Computed values

1. the gas-phase dissociative ionization e⁻ + BH(PH3) → B(PH3)⁺ + H + 2 e⁻: CCSD(T)//ωB97X-D3(BJ) (remark: not checked against measurements) thermodynamic threshold (T = 0 K) 10.49 eV
2. gas-phase dissociative electron attachment e⁻ + Ir(C5Me5)(CO) → Ir(CO) + C5Me5⁻: r2SCAN-D4//ωB97X-D3(BJ) (remark: not checked against measurements; a ground state's spin is unsure) thermodynamic threshold (T = 0 K) 2.16 eV
3. gas-phase dissociative ionization e⁻ + 1-C4H8 → CH3CHCHCH2⁺ + H + 2 e⁻, parent molecule: 1-butene: B2GP-PLYP-D3(BJ)//ωB97X-D3(BJ) (remark: this method's mean absolute error is over its lab check's limit) thermodynamic threshold (T = 0 K) 10.78 eV
4. formation of CuH⁺, CuH and 2 outgoing electrons by electron impact on gas-phase [CuH]2: ωB97M-V//ωB97X-D3(BJ) (remark: not checked against measurements) thermodynamic threshold (T = 0 K) 10.58 eV
5. gas-phase dissociative ionization e⁻ + MgCpH → MgCp + H⁺ + 2 e⁻: B2GP-PLYP-D3(BJ)//ωB97X-D3(BJ) (remark: not checked against measurements) thermodynamic threshold (T = 0 K) 16.51 eV
6. electron-impact fragmentation of YH₂ gas into the cation YH⁺ and the atomic anion H⁻: r2SCAN-D4//ωB97X-D3(BJ) (remark: not checked against measurements) thermodynamic threshold (T = 0 K) 8.33 eV
7. the gas-phase dissociative electron attachment e⁻ + SnMe2I → SnMe2 + I⁻: PBE0-D3(BJ)//ωB97X-D3(BJ) (remark: not checked against measurements) thermodynamic threshold (T = 0 K) -1.00 eV
8. electron-impact fragmentation of SnF₄(PH₃) gas into the cation SnF₃(PH₃)⁺ and the atomic anion F⁻: PBE0-D3(BJ)//ωB97X-D3(BJ) (remark: not checked against measurements) thermodynamic threshold (T = 0 K) 8.98 eV
9. gas-phase electron–C₂F₃Br collision process yielding the CF₂CBr⁺ fragment ion, a neutral F atom and 2 free electrons, parent molecule: bromotrifluoroethylene: PBE0-D3(BJ)//ωB97X-D3(BJ) (remark: a ground state's spin is unsure) thermodynamic threshold (T = 0 K) 14.18 eV
10. gas-phase dissociative electron attachment e⁻ + AuMe(N2) → Au(N2) + CH3⁻: PBE0-D3(BJ)//ωB97X-D3(BJ) (remark: not checked against measurements; a ligand is only loosely held, with no true bond) thermodynamic threshold (T = 0 K) 3.27 eV
11. gas-phase dissociative electron attachment e⁻ + pyrrolidine → NC4H8⁻ + H: B2GP-PLYP-D3(BJ)//ωB97X-D3(BJ) (remark: not checked against measurements) thermodynamic threshold (T = 0 K) 3.23 eV
12. gas-phase ion-pair formation e⁻ + GaMe2 → GaMe⁺ + CH3⁻ + e⁻: r2SCAN-D4//ωB97X-D3(BJ) (remark: not checked against measurements) thermodynamic threshold (T = 0 K) 9.28 eV
13. the gas-phase dissociative electron attachment e⁻ + TaI → Ta⁻ + I: ωB97M-V//ωB97X-D3(BJ) (remark: not checked against measurements; includes a large, rough spin-orbit shift; a ground state's spin is unsure; an atom's spin-orbit lowering may be too small) thermodynamic threshold (T = 0 K) 2.40 eV
14. gas-phase negative ion formation via e⁻ + SF₃ → SF₂ + F⁻: r2SCAN-D4//ωB97X-D3(BJ) (remark: not checked against measurements) thermodynamic threshold (T = 0 K) -0.41 eV
15. gas-phase negative ion formation via e⁻ + CrOBr₂ → CrOBr + Br⁻: ωB97M-V//ωB97X-D3(BJ) (remark: not checked against measurements) thermodynamic threshold (T = 0 K) -0.39 eV
16. the gas-phase dissociative electron attachment e⁻ + ZrCl2(NMe2) → ZrCl(NMe2)⁻ + Cl: B2GP-PLYP-D3(BJ)//ωB97X-D3(BJ) (remark: not checked against measurements) thermodynamic threshold (T = 0 K) 4.65 eV
17. the gas-phase dissociative electron attachment e⁻ + C2F5Br → C2F5 + Br⁻, parent molecule: bromopentafluoroethane: r2SCAN-D4//ωB97X-D3(BJ) (remark: not checked against measurements) thermodynamic threshold (T = 0 K) -0.49 eV
18. the gas-phase ion-pair formation e⁻ + SiMe2(OSiMe3)2 → CH3Si(O)(CH3)OSi(CH3)3⁻ + SiMe3⁺ + e⁻, parent molecule: octamethyltrisiloxane: r2SCAN-D4//ωB97X-D3(BJ) (remark: not checked against measurements) thermodynamic threshold (T = 0 K) 8.75 eV
19. gas-phase ion-pair formation e⁻ + SiMe3(CH2tBu) → SiMe3⁻ + CH2tBu⁺ (rearranged) + e⁻: B2GP-PLYP-D3(BJ)//ωB97X-D3(BJ) (remark: not checked against measurements) thermodynamic threshold (T = 0 K) 9.37 eV
20. gas-phase reaction e + CF₃CH₂CF₃ → CF₃CH₂CF₂ + F⁺ + 2e, parent molecule: 1,1,1,3,3,3-hexafluoropropane: ωB97M-V//ωB97X-D3(BJ) thermodynamic threshold (T = 0 K) 22.83 eV
21. gas-phase ion-pair formation e⁻ + AlMe(nPr) → AlMe⁺ + nPr⁻ + e⁻: CCSD(T)//ωB97X-D3(BJ) (remark: not checked against measurements) thermodynamic threshold (T = 0 K) 9.49 eV
22. dissociative electron capture by gaseous Ti(O)H₂ to give TiH₂⁻ and atomic oxygen: CCSD(T)//ωB97X-D3(BJ) (remark: not checked against measurements; some of this molecule's thresholds have a large triples correction; a ground state's spin is unsure) thermodynamic threshold (T = 0 K) 6.71 eV
23. the gas-phase dissociative ionization e⁻ + HfCl3(Me-amd) → HfCl3⁺ + Me-amd + 2 e⁻, Me-amd: N,N'-dimethylacetamidinato: r2SCAN-D4//ωB97X-D3(BJ) (remark: not checked against measurements) thermodynamic threshold (T = 0 K) 12.72 eV
24. electron-impact fragmentation of AlFCl₂ gas into the cation AlCl₂⁺ and the atomic anion F⁻: r2SCAN-D4//ωB97X-D3(BJ) (remark: not checked against measurements) thermodynamic threshold (T = 0 K) 11.13 eV